First-principles data

crystal & space group & system & functional & remark & result & measured \\
\hline
CdSnAs2 & R-3m & - & DFT-LDA & - & V/N 21.8 Å3/atom & - \\
Ga3Li & Pm-3m & - & DFT (PBE) & - & density ρ 5.291 g cm⁻³; avg. NN distance r$_{NN}$ 2.884 Å; unit-cell parameter a 4.078 Å; mean bond length between the Li site and its 12 nearest neighbours 2.884 Å & - \\
Sr$_{2}$TaSnO$_{6}$ & P4/mmm & - & r2SCAN meta-GGA & doubtful & density of states within about 0.2 eV of the Fermi energy 0.119 states/eV per atom & - \\
ordered Hf$_{0.5}$Zr$_{0.5}$O$_{2}$ & Cmmm & (001) plane strained biaxially by +0.5% & DFT (PBE) & - & hole eff. mass (directional harmonic avg.) 2.101 m₀; E$_{strain}$ 0.554 meV/atom; mean biaxial stress (tension positive) 1.681 GPa & - \\
β-Si$_{3}$N$_{4}$ & - & - & DFT (PBE) & - & electron band mass 0.50 m₀ & Si3N4 (amorphous): electron mass 0.5 m_e (film, approximate value) \\
Fe2IrCo & Cmmm & - & DFT-LDA & - & computed E$_{gap}$ 0.00 eV & - \\
CdIn$_{2}$GeO$_{4}$ & P$\bar{3}$m1 & in the unit cell of CdIn$_{2}$SnO$_{4}$ & PBE+D3(BJ) & - & avg. NN distance r$_{NN}$ 2.089 Å; mean bond length between the Ge site and its 6 nearest neighbours 2.086 Å & - \\
hexagonal BaZrSe$_{3}$ & P6$_{3}$/mmc & P = 3 GPa & WC & - & computed E$_{gap}$ 0.00 eV & - \\